Simulation summary

Calculations on Ga₂STe₂ (space group #109) with LDA yield a lowest zone-centre optic mode frequency (negative when imaginary) of 27.33 1/cm.